compound	case	method	remark	common logarithm of the fraction of sites occupied by the intact molecule at equilibrium at 250 °C, disregarding reactions
OH-terminated amorphous SiO₂ (4.1 OH nm⁻²)	bis(cyclopentadienyl)cobalt adsorbed on a full inhibitor layer of acetic acid (bound by AcOH + OH* → C2H3O2* + H2O; 3.4 per nm²), in-plane cell area 1.45 nm², pressure of the gas 10 Pa	transition-state theory on HSE06-D3(BJ)//r2SCAN+rVV10	not checked against measurements; one patch of a glass that a learned potential made; the slab has a lower form; with estimated vibrations	-6.9
amorphous Si₃N₄ surface with 4.3 NH₂ nm⁻² and 4.3 NH nm⁻²	bis(cyclopentadienyl)dimethylhafnium adsorbed on a full inhibitor layer of acetic acid (bound by AcOH + NH2* → C2H3O2* + NH3; 4.3 per nm²), less one molecule per cell,, in-plane cell area 1.16 nm², pressure of the gas 10 Pa	transition-state theory on rev-vdW-DF2//r2SCAN+rVV10	not checked against measurements; one patch of a glass that a learned potential made; the slab has a lower form; with estimated vibrations	-7.0